{"compound": "MgHgS2", "space_group": "I-42d", "system": "neutral Mg vacancy, 40-atom cell", "method": "r2SCAN+D3(BJ)", "calculated largest Eg near the Fermi energy [eV]": 1.570, "calculated HOMO-LUMO gap [eV]": 0.000}
{"compound": "(10-10)-oriented Pt3Cu2 surface", "space_group": "P-3m1", "system": "4.7 Å thick layer", "method": "BEEF-vdW", "average DOS within approximately ±0.2 eV of the Fermi level [states/eV per atom]": 1.013}
{"compound": "Cd2GeAs4", "space_group": "Pnma", "system": "Ag substituting for Cd, 1 in 8", "method": "DFT-PBEsol", "calculated HOMO-LUMO gap [eV]": 0.000}
{"compound": "Li3NdBi2", "space_group": "P-3m1", "method": "hybrid DFT (HSE06)", "net magnetization [μ_B/atom]": 0.56}
{"compound": "GaBNP", "system": "sheet", "method": "DFT (r2SCAN)", "electron affinity (EA) [eV]": 3.87}
{"compound": "HfNbPd", "space_group": "P4/nmm", "method": "DFT (LDA)", "average DOS within approximately ±0.2 eV of the Fermi level [states/eV per atom]": 0.726}
{"compound": "ordered InP0.4As0.6", "space_group": "Cm", "system": "neutral phosphorus on the indium site (site 2 of 5), 30-site supercell, all Δμ = 0 relative to the elemental phases", "method": "SCAN+rVV10", "remark": "doubtful: it includes the strain energy of another functional's geometry", "formation enthalpy [eV]": 2.37}
{"compound": "La4PtSeS2", "space_group": "P2/m", "system": "neutral sulfur vacancy (site 2 of 2), 32 atoms per supercell", "method": "GAM", "average DOS within approximately ±0.4 eV of the Fermi level [states/eV per atom]": 1.289}
{"compound": "PdNiGe", "space_group": "P4/nmm", "method": "MS-B86bl", "average DOS within approximately ±0.4 eV of the Fermi level [states/eV per atom]": 0.219}
{"compound": "ordered Cs2Rb2Zn0.5Hg0.5Bi2", "space_group": "C2/m", "method": "hybrid DFT (HSE06)", "average distance between Hg and its 2 nearest neighbours [Å]": 2.745, "average distance between Zn and its 2 nearest neighbours [Å]": 2.580}
{"compound": "(110)-oriented Hf2ZrNi surface", "space_group": "P4/mmm", "system": "8.9 Å thick layer", "method": "DFT (LDA)", "average DOS within approximately ±0.2 eV of the Fermi level [states/eV per atom]": 1.100}
{"compound": "CsF2", "space_group": "I4/mmm", "system": "(001) surface, 17.8 Å film", "method": "vdW-DF3-opt1", "WF [eV]": 7.20}
{"compound": "AgIn5", "space_group": "Cmmm", "method": "MACE-MPA-0 (machine-learned potential)", "frequency of the lowest Γ-point optical mode (negative values denote imaginary frequencies) [cm^-1]": 33.23}
{"compound": "(100)-oriented Pd5Sn surface", "space_group": "C2/m", "system": "8.3 Å thick layer", "method": "HSEsol", "remark": "doubtful: it includes the strain energy of another functional's geometry", "surface energy γ [J/m²]": 1.69}
{"compound": "Sn2TeSe6", "space_group": "C2/m", "system": "2D slab, 1 monolayer", "method": "vdW-DF-C09", "cleaving energy [J/m²]": 0.41}
{"compound": "ordered MoS0.6Se1.4", "space_group": "Cm", "system": "2D slab, 1 monolayer", "method": "HISS+SOC", "calculated minimum direct band gap [eV]": 1.896}
{"compound": "Rb4AuBr3", "space_group": "Cmmm", "system": "neutral rubidium vacancy (next to 1 Au and 5 Br), 32 atoms per supercell", "method": "DFT (r2SCAN)", "net spin magnetization integrated over the cell [Bohr magnetons]": 1, "maximum atom-resolved spin moment [Bohr magnetons]": 0.311}
{"compound": "(11-20)-oriented La2ZnVO6 surface", "space_group": "R-3", "system": "5.6 Å thick layer", "method": "HSE12", "remark": "doubtful: this k-mesh is coarse for a metal", "electron affinity (EA) [eV]": 1.87}
{"compound": "(101)-oriented Sr2Sb2Te surface", "space_group": "I4/mmm", "system": "8.3 Å thick layer", "method": "MS0", "ionization potential [eV]": 2.80}
{"compound": "Ni6BSn2", "space_group": "Fm-3m", "method": "hybrid DFT (HSE06)", "remark": "doubtful: it includes the strain energy of another functional's geometry", "E_f [eV atom⁻¹]": -0.24}
{"compound": "(001)-oriented Ti3Rh surface", "space_group": "Cmcm", "system": "4.4 Å thick layer", "method": "DFT-PBEsol", "calculated E_gap [eV]": 0.00}
{"compound": "HfRhGe", "space_group": "P-62m", "method": "MS-B86bl", "remark": "doubtful: it includes the strain energy of another functional's geometry", "E_f [eV atom⁻¹]": -0.95}
{"compound": "HfZrTiS6", "space_group": "Cm", "method": "optB88-vdW", "remark": "doubtful", "electron band mass [mₑ]": 0.72}
{"compound": "Li4NpO5", "space_group": "I4/m", "system": "neutral lithium vacancy, 30 atoms per supercell", "method": "hybrid DFT (HSE06)", "calculated HOMO-LUMO gap [eV]": 2.276, "net spin magnetization integrated over the cell [Bohr magnetons]": 2, "maximum atom-resolved spin moment [Bohr magnetons]": 0.950}
{"compound": "Ta4Nb3VC8", "space_group": "P2/m", "system": "neutral C interstitial, 32-atom cell", "method": "mBEEF", "average DOS within approximately ±0.4 eV of the Fermi level [states/eV per atom]": 0.346}
{"compound": "Be4CoAl", "space_group": "F-43m", "system": "nickel replacing cobalt, site fraction 1/8", "method": "hybrid DFT (HSE06)", "remark": "doubtful", "net spin magnetization integrated over the cell [Bohr magnetons]": 0.250, "maximum atom-resolved spin moment [Bohr magnetons]": 0.040}
{"compound": "UCrO4", "space_group": "P21/c", "system": "(001) surface, 5.3 Å film", "method": "DFT (r2SCAN)", "remark": "doubtful", "electron affinity (EA) [eV]": 3.39}
{"compound": "ordered Ge0.75Si0.25", "space_group": "P3", "system": "neutral silicon vacancy (site 1 of 3), 72 atoms per supercell", "method": "DFT-PBEsol", "calculated HOMO-LUMO gap [eV]": 0.000}
{"compound": "B5SbAs4", "space_group": "R3m", "method": "hybrid DFT (HSE06)", "calculated E_gap [eV]": 1.28}
{"compound": "YOs2Si2", "space_group": "I4/mmm", "system": "neutral silicon vacancy, 25-site supercell, all Δμ = 0 relative to the elemental phases", "method": "hybrid DFT (HSE06)", "remark": "doubtful: it includes the strain energy of another functional's geometry", "formation enthalpy [eV]": 5.24}
{"compound": "Mg4Cu2Zn", "space_group": "R-3m", "system": "(0001) surface, 21.1 Å film", "method": "PET-OMAD-S (machine-learned potential)", "surface energy γ [J/m²]": 0.82}
{"compound": "Sr2Rh4AgSb3", "space_group": "P-4m2", "system": "Au substituting for Rh (site 1 of 3), 1 in 16", "method": "BEEF-vdW", "remark": "doubtful: it includes the strain energy of another functional's geometry", "substitutional energy [eV]": 0.93}